Computed values

Cu(C$_{6}$H$_{18}$N$_{4}$)(H$_{2}$O)²⁺ (aq), square pyramidal, doublet, ligand bound by 4 amine N; ligand, in any protonation state: triethylenetetramine by B3LYP-D4/C-PCM with no outer waters → minimum bond length between Cu and the ligand's amino N 2.041 Å, longest Cu–N_amine bond length 2.053 Å, d(Cu–OH2) 2.293 Å